DFT results

| compound | symmetry | system | theory | remark | result |
|---|---|---|---|---|---|
| MnPt₂Zr | I4̄m2, No. 119 | spins up-up-down | HLE17 | - | computed band gap 0.00 eV |
| Co₅Ge₃Pd | Amm2, No. 38 | - | MACE-MPA-0 (machine-learned potential) | - | lowest optical phonon at the zone centre (negative if imaginary) 83.85 cm⁻¹ |
| BrCl₅CrCs₂K | I4mm, No. 107 | - | DD-r²SCANH | - | computed band gap 5.20 eV |
| Ir₅Ta | C2/m, No. 12 | - | PET-OMat-S (machine-learned potential) | without LO-TO splitting | highest zone-center phonon frequency 171 cm⁻¹ |
| ScTaFeGe2 | C2/m | on the lattice of ScZrFeGe2 | DFT (PBEsol) | - | density of states within about 0.2 eV of the Fermi level 0.560 states/eV per atom; shear modulus (Hill average) 60.83 GPa; Young's modulus (Hill average) 155.3 GPa; Poisson's ratio (Hill average) 0.277; longitudinal speed of sound in a polycrystal 4.780 km/s; transverse speed of sound in a polycrystal 2.656 km/s |
| MoSbZr₂ | P4/mmm, No. 123 | - | optB88-vdW | - | density of states within about 0.2 eV of the Fermi level 0.676 states/eV per atom; mean Fermi velocity 4.178 10⁵ m/s |
| BSe | P63/mmc | - | r²SCAN+rVV10 | - | volume 13.3 Å³ per atom |
| MoO₆W | - | 2D sheet | r2SCAN meta-GGA | doubtful | ionization potential 9.15 eV |
| AgAuBa₄N₂Rh₂ | I4/mmm, No. 139 | - | HSE06 hybrid DFT | - | density of states within about 0.4 eV of the Fermi level 0.340 states/eV per atom |
| F₇GaRbSc | Imma, No. 74 | - | r2SCAN meta-GGA | - | formation energy -3.48 eV per atom |
| Au₆BiNi | P4/mmm, No. 123 | - | PET-OMat-S (machine-learned potential) | - | shear modulus (Hill average) 5.62 GPa; Young's modulus (Hill average) 16.57 GPa; elastic constant C11 126.3 GPa; elastic constant C12 110.8 GPa; elastic constant C13 98.63 GPa; elastic constant C33 123.6 GPa |
| N₄Sc₂Ti₃ | P3̄m1, No. 164 | - | vdW-DF3-opt1 | - | volume 11.1 Å³ per atom |
| dimanganese nitride (Mn₂N) | P3̄1m, No. 162 | spins 120° order | AM05 | - | computed band gap 0.00 eV |
| Cu₂Ir₄TiZr | P4/mmm, No. 123 | +2% biaxial strain in the (100) plane | MACE-MPA-0 (machine-learned potential) | - | volume 14.9 Å³ per atom |
| Heusler AlMn₂V | Fm3̄m, No. 225 | - | r2SCAN meta-GGA | doubtful | volume 13.9 Å³ per atom |
| PdS₆Ta₂ | C2/m, No. 12 | +1.5% biaxial strain in the (001) plane, other dimensions held | rVV10 | - | density of states within about 0.2 eV of the Fermi level 0.101 states/eV per atom; energy relative to the unstrained cell 3.273 meV/atom; mean in-plane stress, positive in tension 1.754 GPa |
| cyanogen (C₂N₂) | Pbca, No. 61 | - | vdW-DF3-opt2 | - | hole mass (harmonic mean over directions) 3.422 m_e |
| Cu₂Se₅Sr₂Zr | C2/m, No. 12 | +3% uniaxial strain along [010], other dimensions held | r2SCAN meta-GGA | - | mean distance to the nearest neighbour 2.587 Å; shortest distance from Cu to its first shell of neighbours 2.409 Å; longest distance from Cu to its first shell of neighbours 2.468 Å |
| Na₂NbS₄V | P6̄m2, No. 187 | - | DFT (PBEsol) | without LO-TO splitting | highest zone-center phonon frequency 444 cm⁻¹ |
| AlIn₃N₂Sb₂ | Cm, No. 8 | - | DFT (PBEsol) | - | formation energy 0.02 eV per atom |
| Ba₃Cu | Cmmm, No. 65 | on the lattice of Ba3Ni | DFT-LDA | - | computed band gap 0.00 eV |
| GeInNaS₄ | I4̄, No. 82 | - | DFT (PBEsol) | - | formation energy -0.65 eV per atom |
| SSb | P3̄m1, No. 164 | +1% biaxial strain in the (0001) plane, other dimensions held | DFT-LDA | - | energy relative to the unstrained cell 1.967 meV/atom; mean in-plane stress, positive in tension 1.334 GPa |
| Sn6C5Si5 | P3m1 | - | MACE-MPA-0 (machine-learned potential) | - | formation energy 0.59 eV per atom |